Computed values

* antipolar orthorhombic HfO2 (space group Pbca) with substitutional calcium at 3.12% of cation sites, charge-compensating vacancies at 1.56% of O sites and uncompensated vacancies at another 3.12% of O sites, fully relaxed, single Hf31CaO61 SQS: DFT (r2SCAN) (remark: not checked against measurements) energy relative to the polar orthorhombic Pca2_1 phase -11.6 meV per formula unit
* V monomer on Ru(0001): transition-state theory on r2SCAN+rVV10 (remark: this method missed its lab check on barriers; the program warned about an electronic state) Γ_hop per path in the easiest direction at 25 °C 62000 s⁻¹, Γ_hop per path in the easiest direction at 100 °C 2.4e+06 s⁻¹, Γ_hop per path in the easiest direction at 250 °C 1.6e+08 s⁻¹, Γ_hop per path in the easiest direction at 400 °C 1.6e+09 s⁻¹